Calculations on the Ba_{Rb} defect in InRbCs2P2 [Ibam] with HSE06 yield a (+1/0) donor level above the valence band of 1.53 eV and a (+1/0) donor level below the conduction band of 0.03 eV.
With r2SCAN with HSE06 band edges, we obtain for the Tm_{In} defect in InCuSiS4 [I-4] (remark: 4f levels left out) a (+1/0) donor level above the valence band of 0.03 eV, a (+1/0) donor level below the conduction band of 2.69 eV, a (0/−2) transition level above the valence band of 2.63 eV and a (0/−2) transition level below the conduction band of 0.09 eV.
Calculations on the F_{O} defect in Ga2SrSi2O8 [P21/c] (4e site (0.27, 0.64, 0.01)) with r2SCAN with HSE06 band edges yield a (+1/−1) transition level above the valence band of 4.42 eV and a (+1/−1) transition level below the conduction band of 1.55 eV.
Calculations on Si on Hf's site next to Ta on Hf's site in HfO2 [Pca21] with r2SCAN (remark: some electrons of Si_Hf–Ta_Hf(-6) may be the host's own; Si_Hf–Ta_Hf(-6) may not be converged; some electrons of Si_Hf–Ta_Hf(-7) may be the host's own; Si_Hf–Ta_Hf(-7) may not be converged; the host may rearrange around Si_Hf–Ta_Hf(-6)) yield a (−6/−7) transition level above the valence band of 5.00 eV.
Calculations on the Na_{Sb} defect in orthorhombic antimony selenide (4c (0.03, 0.25, 0.17)) with r2SCAN+rVV10 with HSE06 band edges (remark: further charges may be stable) yield a (0/−2) transition level above the valence band of 0.35 eV and a (0/−2) transition level below the conduction band of 1.06 eV.
With HSE06, we obtain for Li on Hg's site in Hg3ZnS4 [P-43m] a (+1/−1) transition level above the valence band of 0.21 eV and a (+1/−1) transition level below the conduction band of 0.83 eV.
Calculations on Pb vacancy in Pb2ZrTiO6 [R3m] (site 3a at 0 0 0) with HSE06 yield a (+2/+1) double donor level above the valence band of 0.48 eV, a (+2/+1) double donor level below the conduction band of 3.43 eV, a (+1/−2) transition level above the valence band of 0.50 eV and a (+1/−2) transition level below the conduction band of 3.41 eV.
Calculations on the Se_{i} defect in SrRa2Se3 [P-3m1] with HSE06 yield a (+2/0) transition level above the valence band of 0.56 eV, a (+2/0) transition level below the conduction band of 2.40 eV, a (0/−2) transition level above the valence band of 2.64 eV and a (0/−2) transition level below the conduction band of 0.32 eV.